Simulation summary

When a neutral O vacancy (site 6 of 6) in ScZn3AlO6 (R3m) (33-atom cell, from the pure elements) is calculated with SevenNet-0 (machine-learned potential), the formation energy is 6.16 eV.
When a neutral Pd vacancy (next to 2 Al, 2 Hf and 8 Pd) in HfPd6Al (P4/mmm) (32-atom cell, from the pure elements) is calculated with r²SCAN+SOC, the formation energy is 1.87 eV.
We ran DFT-PBEsol on a neutral Pb vacancy in KPbP (P63mc) (24-atom cell, from the pure elements) and found that its formation energy is 2.53 eV.
When a neutral Al-on-Pt antisite defect (site 2 of 3) in Y2Pt4Al3Ge (P-4m2) (30-atom cell, from the pure elements) is calculated with DFT-PBEsol, the formation energy is 1.38 eV.